Computed values

ScYAl2O6 [Imm2]
functional: PBE+U
theoretical min. direct gap: 3.812 eV

cristobalite-type BPO4, +2.25% biaxial (001) strain at constant perpendicular cell length
functional: HSE06@PBE
theoretical min. direct gap: 9.471 eV

Li2Nb4O11 [C2/m], external pressure of 9 GPa
functional: PBE+D3(BJ)
theoretical min. direct gap: 2.582 eV

BaCaTi2O6 [Cm], on the lattice of BaSrTi2O6
functional: DFT (PBE)
theoretical min. direct gap: 2.580 eV

ZnSiO3 [Imm2], +2.4% uniaxial strain along [100]
functional: DFT (PBEsol)
theoretical min. direct gap: 2.580 eV

ZnGeN2 [R3m]
functional: HSEsol
theoretical min. direct gap: 0.240 eV
experimental value: ZnGeN2 (Pna21): band gap 3.4 eV (vapor-liquid-solid grown, photoluminescence)

1T-HfS2
functional: vdW-DF-C09
theoretical min. direct gap: 1.684 eV

Mg5ZnO6 [Cmmm]
functional: mBJ
theoretical min. direct gap: 6.059 eV

MgB2Br8 [P-3m1], external pressure of 2 GPa
functional: HSE06@PBE
theoretical min. direct gap: 2.798 eV

Cd3Pb3Se2Te4 [P3m1]
functional: DFT (PBE)
theoretical min. direct gap: 0.597 eV

corundum (Al2O3)
functional: DFT (PBE)
theoretical min. direct gap: 6.142 eV
experimental value: band gap 9.0 eV (sapphire, 300 K)

half-Heusler TiCoSb [F-43m]
functional: B3LYP
theoretical min. direct gap: 2.910 eV